Calculated properties

bare Si0.5Ge0.5(100), with buckled dimers (p(2×2)), N atom (bonded to 2 C and Hf; one of 2 alike) of intact adsorbed HfCp(NMe2)3, coverage 0.82 per nm²
functional: r2SCAN+rVV10
remark: one random arrangement of the alloy; partly dissociated, with a bond stretched by over 18%; at best metastable, as a reacted form is lower
minimum N–C bond length: 1.44 angstrom
largest bonded N–C distance: 1.45 angstrom
N–Hf bond length: 2.05 angstrom
vertical offset Δz from the highest non-H atom of the pre-adsorption surface: 2.3 angstrom